First-principles data

When Sn4Cd2S3Se3 [No. 10] (biaxially strained by +1% in the (100) plane) is calculated with DFT-PBEsol, the lattice parameter a is 7.007 Å, the unit-cell edge length b is 4.131 Å, the cell parameter along the c axis is 9.966 Å, the mass per unit volume is 5.945 g/cm3, the mean nearest-neighbor separation is 2.834 Å and the shortest Se–neighbor distance in the first coordination shell is 2.724 Å.
When AlGa [No. 221] is calculated with PBE+D3(BJ), the density of states N(E) averaged over approximately E_F ± 0.2 eV is 0.423 states/eV per atom and the relative energy vs. the Aem2 polymorph is -13.17 meV/atom.
We ran GFN1-xTB (tight binding) on rutile (TiO2) (biaxially strained by +1.2% in the (001) plane) and found that its elastic strain energy is 1.879 meV/atom and its mean in-plane stress σ_∥ (positive = tensile) is 2.634 GPa.
We ran DFT-PBE on an atomically thin sheet of Ge2PtS3Se3 (+1% in-plane biaxial strain) and found that its mean nearest-neighbor separation is 2.456 Å, its vertical height h between the lowest and highest atoms is 3.057 Å, its shortest Ge–neighbor distance in the first coordination shell is 2.421 Å and its longest Ge bond length in the first coordination shell is 2.590 Å.
We ran PET-OMAD-S (machine-learned potential) on Hg5ZnS5Se [P2] and found that its mean atomic volume is 24.7 Å^3/atom.
When AlV2Ti2N3 [No. 186] (under 12 GPa) is calculated with GFN1-xTB (tight binding), the mean atomic volume is 8.8 Å^3/atom.
When an atomically thin sheet of W2Se3Te is calculated with DFT-HSE06, the computed band gap is 1.90 eV.
We ran DFT-PBE on LuV2Fe10 [Immm] and found that its largest atomic spin magnetic moment is 2.370 μ_B.